Pb2HfTiO6 [P4mm] | TPSS | theoretical E_gap: 2.50 eV